DFT results

Al₂In₁₃Ga₉Se₂₄ (aluminum indium gallium selenide) (space group P31m) (two solute atoms near each other) was studied in SG4 (remark: doubtful: it includes the strain energy of another functional's geometry), where its interaction energy of the pair (negative for attraction) equals 0.178 eV.

Zn15CdS10Te6 (space group P3m1) (middle pair) was studied in PBEsol, where its interaction energy of the pair (negative for attraction) equals -0.037 eV.

Within PET-OMAD-S (machine-learned potential), Nb9Pd25Au2 (space group C2) (far pair) is found to have an interaction energy of the pair (negative for attraction) of 0.022 eV.

Sc6Te5BrS6 (space group C2/m) (close pair) was studied in PET-OMat-S (machine-learned potential), where its interaction energy of the pair (negative for attraction) equals -0.701 eV.

Mg₇PTe₈ (space group P1) (dopant pair: middle) was studied in PBEsol+SOC (remark: doubtful: it includes the strain energy of another functional's geometry), where its interaction energy of the pair (negative for attraction) equals -0.880 eV.

Na3Sr3La3O2F16 (space group P1) (close pair) was studied in r2SCAN+D4, where its interaction energy of the pair (negative for attraction) equals -1.601 eV.

Within MACE-MPA-0 (machine-learned potential), ZnHg₂Cd₃SbSe₅ (space group Cm) (large pair separation) is found to have an interaction energy of the pair (negative for attraction) of 0.017 eV.

Within PBEsol, a sheet of In4S5Br (close pair) (remark: doubtful: the reference from which the result counts may be unsound) is found to have an interaction energy of the pair (negative for attraction) of -0.182 eV.

Within HSE12+SOC, Hf2Sn2Ge4SO15 (space group Cm) (middle pair) (remark: doubtful: it includes the strain energy of another functional's geometry) is found to have an interaction energy of the pair (negative for attraction) of -0.359 eV.

Al5B20C2N23 (space group P1) (close pair) was studied in HSE06 (remark: doubtful: it includes the strain energy of another functional's geometry), where its interaction energy of the pair (negative for attraction) equals -2.424 eV.

Within r2SCAN, YSb7 (space group Cm) (middle pair) is found to have an interaction energy of the pair (negative for attraction) of -0.474 eV.

LiW15 (space group Cmmm) (middle pair) was studied in HSE06 (remark: doubtful: it includes the strain energy of another functional's geometry), where its interaction energy of the pair (negative for attraction) equals 0.315 eV.

Mg₇CuSi₄ (magnesium copper silicide) (space group Pm) (large pair separation) was studied in CHGNet 0.3.0 (machine-learned potential), where its interaction energy of the pair (negative for attraction) equals -0.070 eV.

Within r2SCAN, Ti₃Hf₃TeS₅Se₆ (space group P3) (large pair separation) (remark: doubtful: it includes the strain energy of another functional's geometry) is found to have an interaction energy of the pair (negative for attraction) of -0.515 eV.

Within PET-MAD-S 1.6 (machine-learned potential), Sc₅CNCl₇ (space group P1) (two solute atoms near each other) is found to have an interaction energy of the pair (negative for attraction) of 0.438 eV.

Within AM05, Zn₇AlS₅Te₃ (space group P1) (dopant pair: middle) (remark: doubtful: it includes the strain energy of another functional's geometry) is found to have an interaction energy of the pair (negative for attraction) of -0.165 eV.

In₇GeN₆As₂ (space group P1) (two solute atoms near each other) was studied in r2SCAN+D3(BJ) (remark: doubtful), where its interaction energy of the pair (negative for attraction) equals -0.180 eV.

Within PBEsol, Ga₂In₅CdAs₆Sb₂ (space group Cm) (dopant pair: middle) (remark: doubtful) is found to have an interaction energy of the pair (negative for attraction) of 0.014 eV.

Within r2SCAN, Ni₈PtSi₃ (nickel platinum silicide) (space group P1) (two solute atoms near each other) (remark: doubtful: the cells may differ in a second way, such as a distortion that only some of them made, so their differences needn't come from the stated change) is found to have an interaction energy of the pair (negative for attraction) of -0.160 eV.

Si₁₅Cl (space group Cm) (large pair separation) was studied in PBEsol (remark: doubtful), where its interaction energy of the pair (negative for attraction) equals -1.761 eV.

Within TM, Ge₃Ga₂Si₃₁ (space group Cm) (two solute atoms near each other) (remark: doubtful: it includes the strain energy of another functional's geometry) is found to have an interaction energy of the pair (negative for attraction) of 0.073 eV.

In₈MgSe₇ (indium magnesium selenide) (space group P3m1) (large pair separation) was studied in r2SCAN+rVV10 (remark: doubtful), where its interaction energy of the pair (negative for attraction) equals -1.284 eV.

Ti8MoSi3C3 (space group Cmcm) (far pair) was studied in HSE06 (remark: doubtful: it includes the strain energy of another functional's geometry), where its interaction energy of the pair (negative for attraction) equals 0.257 eV.

Within SG4, Ag9PdCu6 (space group R3m) (middle pair) (remark: doubtful: it includes the strain energy of another functional's geometry) is found to have an interaction energy of the pair (negative for attraction) of 0.016 eV.